an adlayer of CO on Rh(211) (1.07 nm² cell) was studied in r2SCAN+rVV10//rev-vdW-DF2 (remark: a forced packing, past saturation; the slab's lower magnetic state isn't used), where its average E_ads at 16.9 adsorbates/nm², negative for exothermic adsorption equals -1.47 eV.
Within r2SCAN+rVV10//rev-vdW-DF2, an adlayer of NO on Si-terminated C54-TiSi2(111) (1.36 nm² cell) (remark: not checked against measurements; at best metastable in rev-vdW-DF2; lies above a mixture of thinner and denser layers in rev-vdW-DF2; may be too high, as it was run without spin) is found to have an average E_ads at 5.9 adsorbates/nm², negative for exothermic adsorption of -2.27 eV.
an adlayer of iPr-dad on Si-terminated CoSi2(111) (1.49 nm² cell, iPr-dad: 1,4-diisopropyl-1,4-diazabutadiene) was studied in r2SCAN+rVV10//rev-vdW-DF2 (remark: not checked against measurements), where its average E_ads at 0.7 adsorbates/nm², negative for exothermic adsorption equals -3.06 eV, its average E_ads at 1.3 adsorbates/nm², negative for exothermic adsorption equals -2.87 eV and its average E_ads at 2.0 adsorbates/nm², negative for exothermic adsorption equals -2.40 eV.
Within r2SCAN+rVV10//rev-vdW-DF2, an adlayer of PF3 on Mo(110) (1.12 nm² cell) (remark: at best metastable in rev-vdW-DF2; a forced packing, past saturation) is found to have an average E_ads at 7.1 adsorbates/nm², negative for exothermic adsorption of -1.24 eV.
an adlayer of CO on Si-terminated tetragonal WSi2(112) (1.24 nm² cell) was studied in RPBE//rev-vdW-DF2 (remark: not checked against measurements; the surface itself rearranges; at best metastable in rev-vdW-DF2; lies above a mixture of thinner and denser layers in rev-vdW-DF2), where its average E_ads at 9.6 adsorbates/nm², negative for exothermic adsorption equals -0.18 eV.
Within r2SCAN+rVV10//rev-vdW-DF2, an adsorbed CO layer on N-terminated ε-phase TaN(10-11) (slab area 1.12 × 10⁻¹⁴ cm² per cell) (remark: not checked against measurements) is found to have an average E_ads at 14.3 adsorbates/nm², negative for exothermic adsorption of -1.00 eV.
an adlayer of dmbd on Al-terminated RuAl(100) (1.61 nm² cell, dmbd: 2,3-dimethylbutadiene) was studied in r2SCAN+rVV10//rev-vdW-DF2 (remark: not checked against measurements), where its average E_ads at 0.6 adsorbates/nm², negative for exothermic adsorption equals -1.95 eV, its average E_ads at 1.2 adsorbates/nm², negative for exothermic adsorption equals -1.99 eV, its average E_ads at 1.9 adsorbates/nm², negative for exothermic adsorption equals -1.92 eV and its average E_ads at 2.5 adsorbates/nm², negative for exothermic adsorption equals -1.82 eV.
Within optB88-vdW//rev-vdW-DF2, an adlayer of vtms on Cu(111) (1.41 nm² cell, vtms: vinyltrimethylsilane, SiC5H12) (remark: not checked against measurements; at best metastable in rev-vdW-DF2) is found to have an average E_ads at 2.8 adsorbates/nm², negative for exothermic adsorption of -0.67 eV.